compound & space group & case & method & cell volume per atom [Å³ per atom] \\
\hline
GeCl3 & R-3 & at 1 GPa & HSE06+D3 & 29.0 \\
MgHg4Se2Te3 & R3m & - & r²SCAN & 32.8 \\
Sn4GeTe5 & I4 & +3% biaxial strain in the (001) plane & PBEsol & 31.8 \\
BaIrGa$_2$ & P6$_3$/mmc & - & PBEsol & 23.2 \\